DFT results

According to r²SCAN+SOC, n-type conduction in orthorhombic Ba$_5$ZrN$_4$F$_2$ in Amm2 has a Seebeck coefficient at 600 K (doping 1e+18 per cm³) of -536 μV/K, a Seebeck coefficient at 600 K (doping 1e+19 per cm³) of -340 μV/K, a Seebeck coefficient at 600 K (doping 1e+20 per cm³) of -159 μV/K and a Seebeck coefficient at 600 K (doping 1e+21 per cm³) of -46 μV/K.
At the r²SCAN+rVV10 level, monoclinic SrSn$_2$Cl$_6$·5H$_2$O in C2/c shows a rms displacement at 298 K (Sr, a) of 0.124 Å, a rms displacement at 298 K (Sr, b) of 0.131 Å, a rms displacement at 298 K (Sr, c) of 0.116 Å, a rms displacement at 298 K (Sn, a) of 0.161 Å, a rms displacement at 298 K (Sn, b) of 0.148 Å and a rms displacement at 298 K (Sn, c) of 0.150 Å.